DFT results

linear response in r2SCAN gives Dy2Pd2Ga (space group Immm) an electron-phonon coupling λ in r2SCAN of 0.51.
linear response in r2SCAN gives rhombohedral ordered YSe₀.₈S₀.₂ (space group R3̄m) an electron-phonon coupling λ in r2SCAN of 0.84.
linear response in r2SCAN gives AlB2-type HfB₂ (space group P6/mmm) an electron-phonon coupling λ in r2SCAN of 0.14.
linear response in r2SCAN predicts that orthorhombic Cu₂Pr₂Ge₃ (space group Cmcm) has an electron-phonon coupling λ in r2SCAN of 0.25.
linear response in r2SCAN predicts that La4Ge2I3 (space group P-3m1) has an electron-phonon coupling λ in r2SCAN of 0.27.
linear response in r2SCAN gives tetragonal Zn₂Cu₄Dy (space group I4/mmm) an electron-phonon coupling λ in r2SCAN of 0.41.
linear response in r2SCAN predicts that ScNi2Ge (space group P63/mmc) has an electron-phonon coupling λ in r2SCAN of 0.29.
linear response in r2SCAN gives cubic Ga₂Ti₃N (space group P4₁32) an electron-phonon coupling λ in r2SCAN of 0.40.
linear response in r2SCAN predicts that rhombohedral Sc₃BiTe₂ (space group R3̄m) has an electron-phonon coupling λ in r2SCAN of 0.23.
linear response in r2SCAN gives orthorhombic Al₅Pt₃Th₂ (space group Cmc2₁) an electron-phonon coupling λ in r2SCAN of 0.34.
linear response in r2SCAN predicts that Ti2InN (space group P63/mmc) has an electron-phonon coupling λ in r2SCAN of 0.45.
linear response in r2SCAN gives tetragonal PtNaGe₃ (space group I4mm) an electron-phonon coupling λ in r2SCAN of 0.93.
linear response in r2SCAN gives TiGaGe (space group Cmcm) an electron-phonon coupling λ in r2SCAN of 0.41.
linear response in r2SCAN predicts that ThSbTe (space group P4/nmm) has an electron-phonon coupling λ in r2SCAN of 0.38.
linear response in r2SCAN gives monoclinic Nb₂TiC₃ (space group C2/m) an electron-phonon coupling λ in r2SCAN of 0.67.
linear response in r2SCAN predicts that monoclinic Pd₃NiSi₄ (space group P2₁/m) has an electron-phonon coupling λ in r2SCAN of 0.35.